{"formula": "AuCu₂Al", "sg": "P2₁/m", "xc": "TM", "remark": "doubtful: it includes the strain energy of another functional's geometry", "ΔEf [eV/atom]": -0.17}
{"formula": "In₅GaP₃Sb₃", "sg": "Pmm2", "xc": "PBEsol", "ΔEf [eV/atom]": -0.10}
{"formula": "ScPdGa", "sg": "Pnma", "xc": "PBEsol", "ΔEf [eV/atom]": -0.88}
{"formula": "Sc₂Ti₂CrAl₃", "sg": "I-4m2", "xc": "r2SCAN", "ΔEf [eV/atom]": -0.27}